* hexagonal FeGe (P6/mmm, hexagonal), tantalum substituting for germanium (Ta$_{Ge}$) (site 2 of 2), 1 out of 18: GGA-PBEsol lattice parameter a 4.905 Å, lattice parameter c 3.993 Å, mean dopant-site bond length (CN = 6) 2.513 Å, lattice volume change on a per-atom basis 0.773 %
* Al$_{2}$VTi (P4/mmm, tetragonal), neutral aluminum vacancy (Vac$_{Al}$), supercell size: 36 atoms: r2SCAN+D3(BJ) DOS within ~0.4 eV of E$_{F}$ 0.737 states/eV per atom
* GaIn$_{5}$P$_{4}$As$_{2}$ (Cm, monoclinic): GGA-PBEsol (remark: doubtful: the gap is so narrow that the bands may be inverted) m$_{e}$* 0.03 m₀
* CrPd6Ru2 (Immm): MACE-MPA-0 (machine-learned potential) θ$_{D}$ from the mean sound velocity 345.6 K
* Ba2AgO3 (Immm), Pb substituting for Ag, 11.1% Pb: r2SCAN+rVV10 DOS within ~0.4 eV of E$_{F}$ 0.099 states/eV per atom
* PuH$_{3}$ (P6$_{3}$/mmc, hexagonal), yttrium substituting for plutonium (Y$_{Pu}$), 1 out of 6: r²SCAN (remark: not the ground state) ΔE$_{sub}$ -0.49 eV
* PtCoGe, (010) film, about 9 Å thick (on the ordered crystal's own axes), with Ni for the outermost Co: HSE DOS within ~0.2 eV of E$_{F}$ 0.321 states/eV per atom, spin polarization near E$_{F}$ -0.38 %, largest atomic spin magnetic moment 1.743 Bohr magnetons
* AgRuO$_{3}$ (Pmmm, orthorhombic), neutral ruthenium vacancy (V$_{Ru}$), supercell size: 30 atoms: r²SCAN DOS within ~0.4 eV of E$_{F}$ 0.426 states/eV per atom
* PtTi$_{2}$ScN (I4/mcm, tetragonal): PET-OMAD-S (machine-learned potential) elastic stiffness c44 97.25 GPa, Poisson's ratio from the Hill-averaged bulk and shear moduli 0.270, isotropic aggregate V$_{P}$ 6.066 km/s, aggregate shear-wave velocity V$_{S}$ 3.408 km/s, θ$_{D}$ from the mean sound velocity 467.4 K
* Pb8S3SeTe4 (R-3m), neutral Se-on-S antisite, 32-atom cell, from the pure elements: MACE-MPA-0 (machine-learned potential) formation energy -0.10 eV
* Al$_{2}$RhRu$_{2}$Ta (P4mm, tetragonal): r²SCAN DOS within ~0.4 eV of E$_{F}$ 0.537 states/eV per atom
* RhTeBr (C2/m, monoclinic), two-dimensional crystal, 1 layer thick: r2SCAN+D3(BJ)-ATM conduction band minimum below the vacuum level 4.34 eV